DFT results

Formula & Space group & Case & Method & Remark & Result \\
\hline
wolframite-type MgMoO4 & P2/c & (001) surface, 4.9 Å film & HSE06 hybrid DFT & - & mean distance to the nearest neighbour 1.779 Å; distance between the film's outermost nuclei 4.146 Å; shortest distance between two atoms 1.741 Å \\
SrVCoP2 & I-4m2 & (100) surface, 3.8 Å film & WC & - & magnetic moment 0.5 μB per atom \\
Co3Si & - & (100) surface slab, about 8 Å thick, with Ni for the outermost Co & HSE12s & - & density of states within about 0.2 eV of the Fermi level 0.229 states/eV per atom; spin polarisation near the Fermi level 43.76 %; largest spin moment on one atom 2.128 μB \\
fluorite-type NpH2 & - & tantalum-for-neptunium substitution (TaNp), 1 in 16 & DFT (PBEsol) & not the ground state & density of states within about 0.4 eV of the Fermi level 1.410 states/eV per atom; spin polarisation near the Fermi level 76.76 %; net spin moment of the cell 57.52 μB; largest spin moment on one atom 2.901 μB \\
BaLa2S4 & Cmcm & neutral sulfur vacancy defect (VS) (next to 3 La), 28-atom cell & HISS & doubtful: the moment doesn't fit the electron count, so bands are partly filled on this k-mesh & calculated widest gap near the Fermi level 2.191 eV; calculated gap between filled and empty levels 0.000 eV; net spin moment of the cell 1 μB; largest spin moment on one atom 0.049 μB \\
LaRh2P2 & P4/nmm & (100) surface, 12.5 Å film & r2SCAN meta-GGA & - & density of states within about 0.2 eV of the Fermi level 0.348 states/eV per atom \\
La3B2N4 & - & (100) surface slab, about 7 Å thick, with Ce for the outermost La & r2SCAN meta-GGA & - & magnetic moment 0.0 μB per atom \\
AgMnInTe3 & P1 & neutral silver antisite on the manganese site (AgMn), 36-atom cell, from the pure elements & r2SCAN meta-GGA & - & formation energy 1.3 eV \\
Ag2RhAu & Cmmm & - & HSE06 hybrid DFT & - & calculated band gap 0.0 eV \\
Zr2TiO6 & P42/mnm & - & HSE06 hybrid DFT & - & volume 12 Å³ per atom \\
TaSi2C3 & Cmc21 & - & r2SCAN meta-GGA & - & volume 11 Å³ per atom \\
Sc4FeBi & C2/c & (001) surface, 10.3 Å film & r2SCAN meta-GGA & - & work function 3.2 eV \\
La2Pd3AuAs4 & P-4m2 & neutral Au-on-Pd antisite (4-fold site), 30-atom cell & MS0 & - & density of states within about 0.4 eV of the Fermi level 0.344 states/eV per atom \\
Ni8InSn2 & Immm & (001) surface, 5.5 Å film & r2SCAN meta-GGA & - & density of states within about 0.2 eV of the Fermi level 0.964 states/eV per atom \\
MgZrAuAg & F-43m & neutral silver antisite on the magnesium site (AgMg), 32-atom cell, from the pure elements & HSE06 hybrid DFT & doubtful: it includes the strain energy of another functional's geometry & formation energy 0.8 eV \\
Ti5In & Amm2 & (010) surface, 4.4 Å film & r2SCAN meta-GGA & - & work function 3.4 eV \\